Computed values

r2SCAN meta-GGA run on strontium copper titanate (SrCu3Ti4O12) in No. 204 finished: energy offset ΔE to the next same-spin valence band = 0.00 eV
r2SCAN+U run on Ag2ZnMnO4 in P2/m finished: energy offset ΔE to the next same-spin valence band = 0.16 eV
r2SCAN meta-GGA run on Na5EuNbP4 in No. 9 finished: energy offset ΔE to the next same-spin valence band = 0.00 eV, absolute VBM↑–VBM↓ separation = 1.13 eV
r2SCAN+U run on UGeO4 in No. 88 finished: energy offset ΔE to the next same-spin valence band = 0.03 eV
r2SCAN meta-GGA run on MgRu2O6 in No. 136 finished: energy offset ΔE to the next same-spin valence band = 0.00 eV
r2SCAN+U run on TlCrO3 in Pnma finished: energy offset ΔE to the next same-spin valence band = 0.04 eV
r2SCAN meta-GGA run on Ba2Cu3O6 in No. 10 finished: energy offset ΔE to the next same-spin valence band = 0.00 eV
r2SCAN+U run on V4Si4O13 in No. 2 finished: energy offset ΔE to the next same-spin valence band = 0.13 eV
r2SCAN+U run on Cs2NaMnF6 in No. 12 finished: energy offset ΔE to the next same-spin valence band = 0.20 eV, absolute VBM↑–VBM↓ separation = 2.06 eV
r2SCAN+U run on Cs2U2O5F2 in C2/m finished: energy offset ΔE to the next same-spin valence band = 1.09 eV
r2SCAN+rVV10 run on Rb3Bi3UTe8 in R-3m finished: energy offset ΔE to the next same-spin valence band = 0.00 eV
r2SCAN+U+rVV10 run on Cs3SrMn2Br9 in No. 164 finished: energy offset ΔE to the next same-spin valence band = 0.00 eV
r2SCAN meta-GGA run on Na4Cr3NpS8 in R-3m finished: energy offset ΔE to the next same-spin valence band = 0.25 eV
r2SCAN+U run on Na4FeSbO6 in No. 5 finished: energy offset ΔE to the next same-spin valence band = 0.03 eV
r2SCAN+rVV10 run on TlCrSnS4 in No. 6 finished: energy offset ΔE to the next same-spin valence band = 0.02 eV
r2SCAN+rVV10 run on RbLiNpSe3 in P21/m finished: energy offset ΔE to the next same-spin valence band = 0.02 eV
r2SCAN meta-GGA run on Ru4O3F9 in No. 1 finished: energy offset ΔE to the next same-spin valence band = 0.05 eV
r2SCAN meta-GGA run on FrIrF6 in No. 12 finished: energy offset ΔE to the next same-spin valence band = 0.48 eV
r2SCAN meta-GGA run on RbK2MnH6 in No. 225 finished: energy offset ΔE to the next same-spin valence band = 1.37 eV
r2SCAN meta-GGA run on NaZnPuO5 in C2/c finished: energy offset ΔE to the next same-spin valence band = 0.05 eV
r2SCAN meta-GGA run on CmPN2 in No. 15 finished: energy offset ΔE to the next same-spin valence band = 0.34 eV
r2SCAN+rVV10 run on K3Bi2PuSe6 in C2/m finished: energy offset ΔE to the next same-spin valence band = 0.15 eV, absolute VBM↑–VBM↓ separation = 0.92 eV
r2SCAN+U run on SrCaMnTiO6 in No. 28 finished: energy offset ΔE to the next same-spin valence band = 0.00 eV
r2SCAN meta-GGA run on CuPdO3 in P-1 finished: energy offset ΔE to the next same-spin valence band = 0.20 eV
r2SCAN+rVV10 run on KCdPdCl6 in No. 5 finished: energy offset ΔE to the next same-spin valence band = 0.89 eV
r2SCAN+U+rVV10 run on KTlFeBr5 in C2/c finished: energy offset ΔE to the next same-spin valence band = 0.00 eV
r2SCAN+rVV10 run on Cs3PaPu3Se8 in R-3m finished: energy offset ΔE to the next same-spin valence band = 0.58 eV, absolute VBM↑–VBM↓ separation = 1.87 eV
r2SCAN+rVV10 run on Ra2PuS6 in No. 137 finished: energy offset ΔE to the next same-spin valence band = 0.02 eV
r2SCAN meta-GGA run on Ag5Al2F12 in No. 12 finished: energy offset ΔE to the next same-spin valence band = 0.17 eV
r2SCAN+rVV10 run on C34H28Cl4Cu2N2O8 in No. 2 finished: energy offset ΔE to the next same-spin valence band = 0.46 eV
r2SCAN+U run on Cs3Cd2MnF9 in P-3m1 finished: energy offset ΔE to the next same-spin valence band = 0.08 eV
r2SCAN meta-GGA run on GdHSe in No. 187 finished: energy offset ΔE to the next same-spin valence band = 0.83 eV